DFT results

Ti2CoIr2PdAl2 in P-4m2; r2SCAN; nearest-neighbour Ti–Co distance: 2.60 Å; nearest-neighbour Ti–Ir distance: 2.60 Å; nearest-neighbour Co–Al distance: 2.61 Å; nearest-neighbour Ir–Al distance: 2.61 Å; nearest-neighbour Pd–Al distance: 2.65 Å
cubic AuCo<sub>4</sub>Sc in F-43m, No. 216; r2SCAN; Co–Co nearest-neighbor distance: 2.40 Å; nearest-neighbour Sc–Co distance: 2.83 Å; nearest-neighbour Co–Au distance: 2.84 Å
orthorhombic Mo<sub>2</sub>W<sub>3</sub>V<sub>3</sub> in Immm, No. 71; r2SCAN; nearest-neighbour V–W distance: 2.65 Å; Mo–Mo nearest-neighbor distance: 2.68 Å
cubic OsNbSb in F-43m, No. 216; r2SCAN; nearest-neighbour Nb–Os distance: 2.68 Å; nearest-neighbour Os–Sb distance: 2.68 Å